Compound & Space group & System & Theory & Remark & Result \\
\hline
gas-phase reaction Al(EtCp)Cl2 → AlHCl2 + cyclo[C(CHCH3)CHCHCHCH] & - & - & r2SCAN+rVV10//PBE0-D3(BJ) & the same calculation in ωB97M-V missed its lab check on main-group barriers; the saddle lies below the separated products; a bond opens before this saddle, over an unknown barrier & ΔH‡(298 K), single step 170.2 kJ mol⁻¹ \\
platinum phosphide (Pt$_{5}$P$_{2}$) & No. 15 & structure optimized with r2SCAN, axes chosen so that a > c > b & r2SCAN & - & average carrier speed at the Fermi level 4.67 ×10⁵ m/s \\
the gas-phase reaction ZnMe2(NH2Me) → ZnMe2 + MeNH2 & - & - & a collision-limit estimate on PBE0-D3(BJ) & not checked against measurements; at the collision or kT/h limit & upper limit of log10 k∞ (k∞ in s⁻¹) at 200 °C 13.0 \\
amorphous In-Ga mixed oxide with a molar In-to-Ga ratio of 1:5 & - & O atom (neighbours Ga at 1.86 Å (which has 4 O), Ga at 1.87 Å (5 O), Ga at 1.90 Å (4 O); 2.49 Å from the defect) at an O vacancy holding one H (charge +1; as H on metal; the missing O was bonded to 3 Ga; nearest metals Ga at 1.8 Å, Ga at 2.2 Å, Ga at 2.3 Å, Ga at 2.8 Å and Ga at 3.4 Å) & HSE06 ΔSCF on r2SCAN geometries & not checked against measurements; a learned potential made the glass; without the cell's charged background, about 0.2 eV higher per unit of positive charge & ΔE$_{B}$(O 1s) with respect to the pristine-film O average 0.39 eV \\
GaMe3 adsorbed on hydroxylated wurtzite ZnO(10-10), with 3.0 terminal OH, 3.0 bridging OH and 3.0 H2O per nm² & - & molecular adsorbate, areal density 0.75 nm⁻² & r2SCAN+rVV10 & not checked against measurements; a bond of the surface opens & E$_{ads}$ (negative for stable adsorption) -1.07 eV \\
Al$_{3}$O$_{3}$N glass & - & one He atom & rev-vdW-DF2 on r2SCAN+rVV10 geometries & not checked against measurements; a learned potential made the glass & energy barrier for permeation from the gas phase to the highest saddle point on the most favourable path through the glass, median across 5 simulation cells 1.92 eV; median diffusion barrier over 5 cells (highest point on the lowest-barrier path through the glass, relative to the lowest-energy site) 1.58 eV \\
Cu/Rh(111) (single Cu adatom, 0.25 ML S) & - & - & r2SCAN+rVV10 & this method missed its lab check on metal adatoms; the program warned about an electronic state; the slab's magnetism may be an artefact; the added element's arrangement is assumed & energy change on adsorbing an isolated atom on the surface (negative if bound) -3.445 eV \\
amorphous Al2O3 & - & one He atom, at one cell's lowest site, centred 2.34 Å from the nearest atom of the undisturbed glass, closest contact He to Al 2.36 Å & r2SCAN+rVV10 & not checked against measurements; a learned potential made the glass & insertion energy (from the gas phase, negative when bound) 0.23 eV; ZPE correction to the solution energy 0.05 eV \\
gas-phase dissociative ionization e⁻ + cod → C8H11⁺ (SMILES [CH]1/C=C\CC/C=C\C1) + H + 2 e⁻ & - & parent molecule: 1,5-cyclooctadiene & B2GP-PLYP-D3(BJ)//ωB97X-D3(BJ) & this method's mean absolute error is over its lab check's limit & thermochemical threshold E$_{th}$(0 K) 10.27 eV \\
GaN (10-10) face with all top gallium sites singly occupied by OH and all top nitrogen sites singly occupied by hydrogen & - & surface O atom (bonded to H and Ga; accepting an H bond from N; level with the surface's top heavy atom; one of 6 alike) & r2SCAN+rVV10 & - & length of the O–H bond 0.97 Å; length of the O–Ga bond 1.82 Å; H···acceptor distance of the hydrogen bond accepted from N 2.26 Å \\
InGaZnO$_{4}$ in the amorphous phase & - & O atom (neighbours Ga at 1.81 Å (which has 4 O), Zn at 1.86 Å (3 O), Zn at 2.03 Å (4 O); 3.14 Å from the defect) at an O vacancy (charge 0; the missing O was bonded to 1 In, 1 Ga and 1 Zn; nearest metals In at 1.6 Å, Ga at 1.7 Å, Zn at 2.2 Å, Zn at 3.0 Å and Ga at 3.6 Å) & LAK on r2SCAN geometries & such values missed their lab check; a learned potential made the glass & ¹⁷O quadrupolar coupling constant C_Q 4.10 MHz; asymmetry parameter η of the electric field gradient tensor 0.67 \\
0.25 ML O(hcp)/Ru(0001)-(2×2) & - & I atom (bonded to C, and to Ru of the surface) of intact adsorbed EtI, surface coverage 0.99 nm⁻² & RPBE ΔSCF on r2SCAN+rVV10 geometries & not checked against measurements & core-level I 3d5/2 binding-energy shift (relative to I bonded to C in gaseous EtI, after adding the adsorbate-free surface's work function) -1.04 eV \\
zinc-doped wurtzite BeO (8.33% of cation sites) & - & unstressed, disorder represented by a single Be$_{44}$Zn$_{4}$O$_{48}$ quasirandom cell & HSE06 & not checked against measurements & longitudinal bulk acoustic wave velocity along the c axis, open circuit 11.45 km/s \\
Cl-doped amorphous In-Zn-O (one Cl_O, In:Zn = 1:3) & - & site: O, original first shell: 3 Zn at 1.98/2.03/2.04 Å + 1 In at 2.06 Å & HISS & a learned potential made the glass; not checked against measurements; one site in one model; the ion has left its site, so it's more like an interstitial near a neutral vacancy & charge-state transition level (+1/-1) under the CBM -0.49 eV \\
SiI$_{3}$N(CH$_{3}$)$_{2}$* → N(CH$_{3}$)$_{2}$* + SiI$_{3}$* on the Si-terminated TiSi(210) surface (b < c < a) & - & - & harmonic transition-state theory on r2SCAN+rVV10//rev-vdW-DF2 & the same calculation in rev-vdW-DF2 missed its lab check on barriers; only an estimate, as no saddle converged; further bonds break past the saddle & log10 of the forward rate constant in s⁻¹ at 200 °C 3.4; log10 of the forward rate constant in s⁻¹ at 300 °C 5.0; log10 of the forward rate constant in s⁻¹ at 400 °C 6.1; log10 of the probability of reaction per surface impingement from the gas at 300 °C -2.2 \\
surface step CH$_{3}$C(CH$_{2}$)N* + O* → CH$_{3}$C(CH)N* + OH* on the (321) face of molybdenum & - & - & optB88-vdW//rev-vdW-DF2 & the same calculation in rev-vdW-DF2 missed its lab check & ΔE‡ from the separately adsorbed reactants 1.17 eV \\